Within r2SCAN, the N_O defect in a-In-Ga-O (In/Ga = 1/2) (charge +1, as N bonded to an O, with O bonded to Ga at 1.99 Å, In at 2.17 Å, and N bonded to Ga at 1.96 Å, In at 2.14 Å, In at 2.23 Å) (remark: a learned potential made the glass) is found to have an interatomic distance of the O–N bond of 1.474 Å, a highest local vibrational mode frequency of the defect (harmonic, frozen host) of 886 cm^-1, a net Bader charge of that oxygen atom of -0.90 e and a net Bader charge of that nitrogen atom of -0.84 e.